In₃P₂As (P3m1), (0001) biaxial strain, ε = +1.5%; HSE06@PBE; theoretical band gap: 0.86 eV
Cs₂PbGeI₆ (Fm3̄m), (001) biaxial strain, ε = +2%; HSE06@PBE; theoretical band gap: 1.25 eV
TiSiO₄ (C2); PBEsol; theoretical band gap: 3.94 eV
B1 ScSb; revTPSS; theoretical band gap: 0.00 eV
TlGaSSe, nanosheet; SCAN; theoretical band gap: 1.58 eV
Mo₄S₄SeTe₃ (P3m1), shear strain of +4.5% between the [112̄0] and [11̄00] directions; optB88-vdW; theoretical band gap: 0.00 eV
Cd₂SnZnO₄ (Amm2), under 6 GPa; PBE+D3(BJ) (remark: doubtful: the gap is so narrow that the bands may be crossed or inverted); theoretical band gap: 0.05 eV
Ti2Mo2CN3 (Imm2), +6.75% shear strain between [001] and [100]; WC; theoretical band gap: 0.00 eV
W₄NbC₅ (I4/mmm); PBE; theoretical band gap: 0.00 eV
ScIn₂AlN₄ (P4mm); PBE; theoretical band gap: 0.48 eV
W₂S₃Se, nanosheet, uniaxial strain of -1% in the sheet plane, transverse to the shortest primitive vector; PBE; theoretical band gap: 1.86 eV
Li₂TaNbO₆ (R3̄); r2SCAN+rVV10; theoretical band gap: 3.36 eV
LuYZrTa (Pmm2), -0.75% biaxial strain in the (001) plane; r2SCAN; theoretical band gap: 0.00 eV
Sr₂HfSnO₆ (P4/mmm), P4/mmm starting geometry; RPBE; theoretical band gap: 2.90 eV
ZrTiH4 (C2/m), -1% biaxial strain in the (001) plane; PBEsol; theoretical band gap: 0.00 eV
cubic perovskite SrTiO₃; HSE06; theoretical band gap: 3.27 eV [expt.: band gap 3.2 eV (cubic perovskite)]